Computed values

compound; symmetry; case; method; remark; surface energy [J m⁻²]
rhombohedral Sc6BiO12; R-3; (11-20) face, 9.4 Å thin film; DFT-HSE06; doubtful: it includes the strain energy of another functional's geometry; 1.2
monoclinic CrRu5; Cm; (010) face, 6.7 Å thin film; DFT-r2SCAN; doubtful: the cells may be in different spin or electronic states, so their differences needn't come from the stated change; 3.2
Sr2AgBi; Fm-3m; (110) surface, 5.6 Å film; optB86b-vdW; doubtful: it includes the strain energy of another functional's geometry; 0.6
trigonal Mg2HgZnS4; P3m1; (11-20) face, 9.9 Å thin film; r2SCAN+SOC; doubtful: it includes the strain energy of another functional's geometry; 0.5
hexagonal VMo2CrN4; P-6m2; (11-20) face, 5.5 Å thin film; DFT-r2SCAN; -; 2.7
RuPt5; P4/mmm; (110) surface, 7.7 Å film; DFT-PBEsol; -; 2.4
Fr2Zn2Te3; C2/m; (010) surface, 8.9 Å film; DFT-PBEsol; doubtful: the cells may differ in a second way, such as a distortion that only some of them made, so their differences needn't come from the stated change; 0.1
orthorhombic Hg3SSe2; Cmc2_1; (100) face, 19.2 Å thin film; DFT-HSE06; doubtful: it includes the strain energy of another functional's geometry; 0.1
tetragonal VMo2; I4/mmm; (001) face, 18.4 Å thin film; DFT-r2SCAN; -; 3.8
orthorhombic GaAlAsSb; Pmm2; (010) face, 18.8 Å thin film; WC; doubtful: it includes the strain energy of another functional's geometry; 0.7
rhombohedral NbMo6; R-3m; (0001) face, 12.7 Å thin film; DFT-r2SCAN; -; 3.4
FrLuS2; P63/mmc; (11-20) surface, 7.9 Å film; DFT-PBEsol; -; 0.5